DFT results

Calculations on the etch step (*O)SiF3 + MeOH(g) → *OH + SiF3(OCH3)(g) (MeOH breaking the last Si-O back bond; once the site has reacted with 2 HF) on α-cristobalite SiO2(101) at a single-silanol coverage of 4.9 groups/nm² (supercell cross-section 1.63 nm²) with HSE06-D3(BJ)//r2SCAN+rVV10 with a ωB97M-V cluster correction (remark: not checked against measurements) yield a pre-reaction adsorption energy (negative = favorable) of -0.74 eV, a ΔE_rxn with reactants and products at infinite separation of 0.28 eV, an energy of reaction from infinitely separated reactants to surface-bound products prior to desorption of -0.36 eV and a desorption energy E_des of the volatile product of 0.63 eV. Calculations on the etch step (*Si)SiI3 + HCl(g) → *SiH + SiI3Cl(g) (HCl breaking the last Si-Si back bond) on H-terminated Si(111) (one H per surface Si atom) (supercell cross-section 1.15 nm²) with RPBE//r2SCAN+rVV10 (remark: not checked against measurements) yield a pre-reaction adsorption energy (negative = favorable) of 0.05 eV, a ΔE_rxn with reactants and products at infinite separation of -1.16 eV, an energy of reaction from infinitely separated reactants to surface-bound products prior to desorption of -0.98 eV and a desorption energy E_des of the volatile product of -0.18 eV.